Simulation summary

GGA-PBEsol gives a (100)-oriented surface of ZrAsS [Immm, #71] (film 3.6 angstroms in thickness) a specific surface energy of 1.0 J/m^2.
BEEF-vdW predicts that a neutral zinc vacancy (V_Zn) in ZnPo (zinc polonide) [F-43m, #216] (Po-rich case, periodic cell with 32 atoms) (remark: doubtful: it includes the strain energy of another functional's geometry) has a formation energy E_f of 0.9 eV.